Simulation summary

We ran mBEEF on a neutral N vacancy (site 1 of 3) in Ga2AlN3 (Cc) (36-atom cell, from the pure elements) (remark: doubtful: it includes the strain energy of another functional's geometry) and found that its formation energy E$_{f}$ is 5.3 eV.